Formula	Method	Remark	Result
non-crystalline Fe-Co-B-Hf (17 at.% Co, 8 at.% B and 5 at.% Hf, balance Fe)	r²SCAN	a learned potential made the glass	harmonic phonon specific heat at 500 K 0.406 kJ/(kg K); harmonic phonon specific heat at 600 K 0.411 kJ/(kg K)
glassy lanthanum hafnium zirconium oxide (La₀.₄₈Hf₀.₄₄Zr₀.₀₈O₁.₇₆)	r2SCAN+rVV10	a learned potential made the glass	harmonic phonon specific heat at 100 K 0.143 kJ/(kg K); harmonic phonon specific heat at 150 K 0.206 kJ/(kg K); harmonic phonon specific heat at 200 K 0.252 kJ/(kg K); harmonic phonon specific heat at 250 K 0.284 kJ/(kg K); harmonic phonon specific heat at 300 K 0.307 kJ/(kg K); harmonic phonon specific heat at 400 K 0.334 kJ/(kg K)
glassy Ge-Si-Te-Se (23 at.% Si, 20 at.% Te and 13 at.% Se, balance Ge)	r2SCAN+rVV10	a learned potential made the glass	harmonic phonon specific heat at 500 K 0.326 kJ/(kg K); harmonic phonon specific heat at 600 K 0.329 kJ/(kg K)
glassy C:H (47 at.% H, ρ = 1.947 g/cm³)	r2SCAN+rVV10	a learned potential made the glass; the glass is under strong stress	harmonic phonon specific heat at 500 K 1.73 kJ/(kg K); harmonic phonon specific heat at 600 K 2.02 kJ/(kg K)
non-crystalline Fe-B-Hf (27 at.% B and 9 at.% Hf, balance Fe)	r²SCAN	a learned potential made the glass	harmonic phonon specific heat at 500 K 0.422 kJ/(kg K); harmonic phonon specific heat at 600 K 0.430 kJ/(kg K)
glassy hafnium magnesium oxide (Hf₀.₅₃Mg₀.₄₇O₁.₅₃)	r2SCAN+rVV10	a learned potential made the glass	harmonic phonon specific heat at 100 K 0.138 kJ/(kg K); harmonic phonon specific heat at 150 K 0.218 kJ/(kg K); harmonic phonon specific heat at 200 K 0.282 kJ/(kg K); harmonic phonon specific heat at 250 K 0.329 kJ/(kg K); harmonic phonon specific heat at 300 K 0.364 kJ/(kg K); harmonic phonon specific heat at 400 K 0.407 kJ/(kg K)
amorphous Fe64B26Ni10	r²SCAN	a learned potential made the glass	harmonic phonon specific heat at 100 K 0.228 kJ/(kg K); harmonic phonon specific heat at 150 K 0.333 kJ/(kg K); harmonic phonon specific heat at 200 K 0.400 kJ/(kg K); harmonic phonon specific heat at 250 K 0.443 kJ/(kg K); harmonic phonon specific heat at 300 K 0.472 kJ/(kg K); harmonic phonon specific heat at 400 K 0.506 kJ/(kg K)
amorphous As43S40Se17	r2SCAN+rVV10	a learned potential made the glass	harmonic phonon specific heat at 100 K 0.258 kJ/(kg K); harmonic phonon specific heat at 150 K 0.322 kJ/(kg K); harmonic phonon specific heat at 200 K 0.359 kJ/(kg K); harmonic phonon specific heat at 250 K 0.380 kJ/(kg K); harmonic phonon specific heat at 300 K 0.392 kJ/(kg K); harmonic phonon specific heat at 400 K 0.406 kJ/(kg K)
24.7Ga<sub>2</sub>O<sub>3</sub>·38.7ZnO·28SnO<sub>2</sub>·8.7Al<sub>2</sub>O<sub>3</sub> glass	r2SCAN+rVV10	a learned potential made the glass	harmonic phonon specific heat at 500 K 0.563 kJ/(kg K); harmonic phonon specific heat at 600 K 0.582 kJ/(kg K)
glassy Te-Sb-In (34 at.% Sb and 11 at.% In, balance Te)	r2SCAN+rVV10	a learned potential made the glass	harmonic phonon specific heat at 100 K 0.169 kJ/(kg K); harmonic phonon specific heat at 150 K 0.185 kJ/(kg K); harmonic phonon specific heat at 200 K 0.192 kJ/(kg K); harmonic phonon specific heat at 250 K 0.195 kJ/(kg K); harmonic phonon specific heat at 300 K 0.197 kJ/(kg K); harmonic phonon specific heat at 400 K 0.198 kJ/(kg K)
glassy Ta-Al-O (cation ratio Ta:Al = 85:15)	r2SCAN+rVV10	a learned potential made the glass	harmonic phonon specific heat at 100 K 0.132 kJ/(kg K); harmonic phonon specific heat at 150 K 0.195 kJ/(kg K); harmonic phonon specific heat at 200 K 0.244 kJ/(kg K); harmonic phonon specific heat at 250 K 0.282 kJ/(kg K); harmonic phonon specific heat at 300 K 0.310 kJ/(kg K); harmonic phonon specific heat at 400 K 0.349 kJ/(kg K)
amorphous Ti38Zr33Nb29 oxide	r2SCAN+rVV10	a learned potential made the glass	harmonic phonon specific heat at 100 K 0.199 kJ/(kg K); harmonic phonon specific heat at 150 K 0.316 kJ/(kg K); harmonic phonon specific heat at 200 K 0.408 kJ/(kg K); harmonic phonon specific heat at 250 K 0.477 kJ/(kg K); harmonic phonon specific heat at 300 K 0.528 kJ/(kg K); harmonic phonon specific heat at 400 K 0.594 kJ/(kg K)
amorphous Si62Mg17Y11Al10 oxynitride with 56% N	r2SCAN+rVV10	a learned potential made the glass	harmonic phonon specific heat at 100 K 0.207 kJ/(kg K); harmonic phonon specific heat at 150 K 0.350 kJ/(kg K); harmonic phonon specific heat at 200 K 0.476 kJ/(kg K); harmonic phonon specific heat at 250 K 0.581 kJ/(kg K); harmonic phonon specific heat at 300 K 0.667 kJ/(kg K); harmonic phonon specific heat at 400 K 0.793 kJ/(kg K)
glassy lanthanum zirconium magnesium hafnium oxide (La₀.₃₂Zr₀.₂₉Mg₀.₂₁Hf₀.₁₈O₁.₆₃)	r2SCAN+rVV10	a learned potential made the glass	harmonic phonon specific heat at 500 K 0.445 kJ/(kg K); harmonic phonon specific heat at 600 K 0.457 kJ/(kg K)
glassy Se-As-Ge (35 at.% As and 15 at.% Ge, balance Se)	r2SCAN+rVV10	a learned potential made the glass	harmonic phonon specific heat at 100 K 0.219 kJ/(kg K); harmonic phonon specific heat at 150 K 0.265 kJ/(kg K); harmonic phonon specific heat at 200 K 0.288 kJ/(kg K); harmonic phonon specific heat at 250 K 0.301 kJ/(kg K); harmonic phonon specific heat at 300 K 0.308 kJ/(kg K); harmonic phonon specific heat at 400 K 0.315 kJ/(kg K)
glassy Hf₂₆.₉Si₇.₂O₆₁.₃N₄.₆	r2SCAN+rVV10	a learned potential made the glass	harmonic phonon specific heat at 500 K 0.358 kJ/(kg K); harmonic phonon specific heat at 600 K 0.373 kJ/(kg K)